First-principles data

titanium silicon carbide (space group P6$_{3}$/mmc, hexagonal), substitutional Cr on the Si site | PBEsol on r2SCAN geometries | magnetic moment on the Cr atom: 1.76 μ_B
niobium disilicide (space group P6$_{2}$22, hexagonal), substitutional Cr on the Nb site | optB86b-vdW on r2SCAN geometries | magnetic moment on the Cr atom: 0 μ_B
vanadium aluminum carbide (space group P6$_{3}$/mmc, hexagonal), Cr diffusing by the vacancy mechanism, Al-site substitutional–vacancy pair, vacancy also on the Al site | optB86b-vdW on r2SCAN geometries | μ(Cr) in the lowest-energy state: 1.67 μ_B